We ran r²SCAN on K4Sc14S21 [Cm] and found that its E_f is -2.12 eV/atom.

When Ca2BiAlO6 (calcium bismuth aluminum oxide) [P21/c] is calculated with r²SCAN+rVV10, the E_f is -2.58 eV/atom.

When YCoSi2 (yttrium cobalt silicide) [P63/mmc] is calculated with r²SCAN, the E_f is -0.77 eV/atom.

We ran r²SCAN+rVV10 on Ga17As15 (gallium arsenide) [I-43m] and found that its E_f is -0.37 eV/atom.

When In4Ga8O15(AsO4)2 [P321] is calculated with r²SCAN+rVV10, the E_f is -1.85 eV/atom.

When Th2MoO5 [I4/m] is calculated with r²SCAN, the E_f is -3.42 eV/atom.

We ran r²SCAN+rVV10 on YPO4 [P21/c] and found that its E_f is -3.33 eV/atom.

We ran r²SCAN on epsilon-Cu3Sn [Pmmn] and found that its E_f is 0.03 eV/atom. When it is measured, the formation enthalpy is -32.8 kJ/mol (orthorhombic Cu3Ti type).

When Ca3InAs3 (calcium indium arsenide) [Pnma] is calculated with r²SCAN+rVV10, the E_f is -1.20 eV/atom.

We ran HSE06 on Ba3TiO5 (barium titanium oxide) [I4/mcm] and found that its E_f is -2.99 eV/atom.

When CsZn2AlTe4 (cesium zinc aluminum telluride) [Ima2] is calculated with HSE06+D3, the E_f is -0.66 eV/atom.

We ran r²SCAN on TiNi12Si3 (titanium nickel silicide) [Im-3m] and found that its E_f is -0.43 eV/atom.